DFT results

formula, space group, functional, heat of formation [eV per atom]
K₂VF₄ (potassium vanadium fluoride), I4/mmm, r2SCAN+U, -3.04
Be2Ti2N3, R-3m, r²SCAN, -1.45
ZrNbTe4, P2/m, r2SCAN+D4, -0.76
PrPt3Cd5, Amm2, r²SCAN, -0.52